Computed values

Within r2SCAN meta-GGA, Mo2AlB2 in P4/mbm is found to have a mean Bader charge (Mo) of 0.22 e, a mean Bader charge (Al) of 2.13 e and a mean Bader charge (B) of -1.29 e.
Within r²SCAN+U, trigonal FeSnIrO$_6$ in P$\bar{3}$1c is found to have a field gradient Vzz (Fe) of 0.46 ×10²¹ V/m², a field gradient's asymmetry (Fe) of 0.00, a field gradient Vzz (Sn) of 6.08 ×10²¹ V/m², a field gradient's asymmetry (Sn) of 0.00, a field gradient Vzz (O) of -8.65 ×10²¹ V/m² and a field gradient's asymmetry (O) of 0.49.
Within r²SCAN+rVV10, In4AtBr3 in Cmmm is found to have a hole mass (along c) of 0.20 m_e, a hole mass (along a) of 0.20 m_e and a hole mass (along b) of 0.38 m_e.
The 121Sb Mössbauer spectrum of Ba2Au4BiSb3 in P-4m2 was studied in r²SCAN+rVV10, where its mean isomer shift against InSb equals -0.36 mm/s.
Within r2SCAN meta-GGA, orthorhombic Pr$_4$O$_4$Se$_3$ in Amm2 is found to have an elastic constant (C11) of 160 GPa, an elastic constant (C12) of 48.5 GPa, an elastic constant (C13) of 48.6 GPa, an elastic constant (C22) of 178 GPa, an elastic constant (C23) of 60.1 GPa and an elastic constant (C33) of 124 GPa.
Within r²SCAN with spin–orbit coupling, hexagonal Ba$_2$Zn$_2$As$_2$O in P6$_3$/mmc is found to have a r2SCAN gap with the coupling of 0.77 eV.
monoclinic Ca$_8$Pt$_2$Zn in Cm was studied in r2SCAN meta-GGA, where its volume equals 30.7 Å³/atom.
BiGaCrO5 in C2/c was studied in r²SCAN+U, where its nearest neighbours (Ga–O) equals 1.83 Å, its nearest neighbours (Cr–O) equals 1.85 Å and its nearest neighbours (Bi–O) equals 2.39 Å.
triclinic Ni$_{13}$Pt$_2$ in P$\bar{1}$ was studied in r2SCAN meta-GGA, where its magnetic moment equals 0.70 μB/atom.
triclinic C$_{12}$H$_{14}$N$_2$O$_7$S in P$\bar{1}$ was studied in r²SCAN+rVV10, where its formation energy equals -0.48 eV/atom.
Within r2SCAN meta-GGA, tetragonal CaPaAsO$_2$ in I4mm is found to have an energy above hull of 35 meV/atom, a cohesive energy of 6.27 eV/atom, a density of 7.13 g/cm³ and a formation energy with spin-orbit coupling of -2.889 eV/atom.
monoclinic C$_{11}$H$_{14}$N$_2$O$_4$ in P2$_1$ was studied in r²SCAN+rVV10, where its nearest neighbours (H–O) equals 0.98 Å, its nearest neighbours (H–N) equals 1.02 Å, its nearest neighbours (C–H) equals 1.08 Å, its nearest neighbours (C–O) equals 1.22 Å, its nearest neighbours (C–N) equals 1.28 Å and its nearest neighbours (C–C) equals 1.38 Å.